Simulation summary

Calculations on VS2 (space group R-3m) with LDA (VWN) yield an electronic DOS in a window of about ±0.2 eV centered on the Fermi energy of 0.721 states/eV per atom and an average electron speed at the Fermi level of 3.143 10⁵ m/s.
Calculations on In4NP2Sb (space group P-4m2) (shear strain of +2.25% between the [001] and [100] directions) with GGA-PBE (remark: doubtful) yield an electronic DOS in a window of about ±0.2 eV centered on the Fermi energy of 0.106 states/eV per atom.
Calculations on MoPI (space group P-6m2) with RPBE yield an electronic DOS in a window of about ±0.2 eV centered on the Fermi energy of 0.746 states/eV per atom, a spin polarisation of the electronic states near the Fermi level of 58.37 % and a largest on-site spin moment of 1.508 μB.
With WC, we obtain for Zr6BSnSi (space group P-6) an electronic DOS in a window of about ±0.2 eV centered on the Fermi energy of 0.721 states/eV per atom.
Calculations on a sheet of Zr2SSe2Te with LDA (remark: doubtful) yield an electronic DOS in a window of about ±0.2 eV centered on the Fermi energy of 0.138 states/eV per atom.
Calculations on TaVS5 (space group Amm2) (on the lattice of TaNbS5) with GGA-PBEsol yield an electronic DOS in a window of about ±0.2 eV centered on the Fermi energy of 0.671 states/eV per atom, a spin polarisation of the electronic states near the Fermi level of 31.22 % and a largest on-site spin moment of 0.829 μB.
With LDA, we obtain for Au2SrSnO4 (space group P-3m1) ((10-10) in-plane biaxial strain of +2.4%) (remark: doubtful: the average over energy may be far from the value at the Fermi level itself, and can even change the other way) an electronic DOS in a window of about ±0.2 eV centered on the Fermi energy of 0.693 states/eV per atom.
With GGA-PBE, we obtain for TiTaSi4 (space group Amm2) ((001) in-plane biaxial strain of +0.75%) an electronic DOS in a window of about ±0.2 eV centered on the Fermi energy of 0.434 states/eV per atom.
Calculations on AlB2-type MgB2 (space group P6/mmm) with LDA yield an electronic DOS in a window of about ±0.2 eV centered on the Fermi energy of 0.235 states/eV per atom and an average electron speed at the Fermi level of 8.304 10⁵ m/s.
With LDA (VWN), we obtain for rocksalt VC (space group Fm-3m) ((001) in-plane biaxial strain of -2%) an electronic DOS in a window of about ±0.2 eV centered on the Fermi energy of 0.542 states/eV per atom and an average electron speed at the Fermi level of 4.821 10⁵ m/s.
With GGA-PBEsol, we obtain for La2Au4GaSb (space group R-3m) (+1.2% biaxial strain in the (10-10) plane) (remark: doubtful) an electronic DOS in a window of about ±0.2 eV centered on the Fermi energy of 0.407 states/eV per atom.
With AM05, we obtain for PtGe2 (space group P6/mmm) an electronic DOS in a window of about ±0.2 eV centered on the Fermi energy of 0.678 states/eV per atom and an average electron speed at the Fermi level of 6.126 10⁵ m/s.
With GGA-PBEsol, we obtain for TaNbMoP3 (space group P3m1) (-1% biaxial strain in the (0001) plane) an electronic DOS in a window of about ±0.2 eV centered on the Fermi energy of 0.385 states/eV per atom, an elastic strain energy of 3.207 meV/atom and a direction-averaged in-plane stress σ_ip (positive for tension) of -3.171 GPa.
With GGA-PBE, we obtain for HfTa4C2N3 (space group R3m) (at a pressure of 8 GPa) (remark: doubtful) an electronic DOS in a window of about ±0.2 eV centered on the Fermi energy of 0.277 states/eV per atom.
With GGA-PBEsol, we obtain for Ag3Au (space group P4/mmm) an electronic DOS in a window of about ±0.2 eV centered on the Fermi energy of 0.249 states/eV per atom.
With GGA-PBEsol, we obtain for BaSi (space group Cmcm) ((001) in-plane biaxial strain of -3%) (remark: doubtful) an electronic DOS in a window of about ±0.2 eV centered on the Fermi energy of 0.262 states/eV per atom and an average electron speed at the Fermi level of 2.793 10⁵ m/s.
Calculations on hcp Ti with LDA yield an electronic DOS in a window of about ±0.2 eV centered on the Fermi energy of 1.061 states/eV per atom and an average electron speed at the Fermi level of 2.771 10⁵ m/s.
With rVV10, we obtain for HfTaC2 (space group R3m) an electronic DOS in a window of about ±0.2 eV centered on the Fermi energy of 0.351 states/eV per atom and an average electron speed at the Fermi level of 5.065 10⁵ m/s.
Calculations on Pd with r²SCAN yield an electronic DOS in a window of about ±0.2 eV centered on the Fermi energy of 2.045 states/eV per atom and an average electron speed at the Fermi level of 2.923 10⁵ m/s.
With GGA-PBE, we obtain for MnCdSn2O6 (space group R3) (same cell size and shape as CaCdSn2O6) (remark: doubtful) an electronic DOS in a window of about ±0.2 eV centered on the Fermi energy of 0.040 states/eV per atom and a spin polarisation of the electronic states near the Fermi level of 80.67 %.
With optB88-vdW, we obtain for ReVS2Se2 (space group P-6m2) an electronic DOS in a window of about ±0.2 eV centered on the Fermi energy of 0.771 states/eV per atom.
With GGA-PBE, we obtain for PdAg3Cu2Sn2 (space group Pm) (+0.5% biaxial strain in the (100) plane) an electronic DOS in a window of about ±0.2 eV centered on the Fermi energy of 0.312 states/eV per atom.
Calculations on Ni2NBr (space group P3m1) with GGA-PBE yield an electronic DOS in a window of about ±0.2 eV centered on the Fermi energy of 1.023 states/eV per atom and an average electron speed at the Fermi level of 2.219 10⁵ m/s.
With LDA, we obtain for ZrNbNi2 (space group Pm) (-3.6% uniaxial strain along [010], other dimensions held) an electronic DOS in a window of about ±0.2 eV centered on the Fermi energy of 1.100 states/eV per atom and an average electron speed at the Fermi level of 2.042 10⁵ m/s.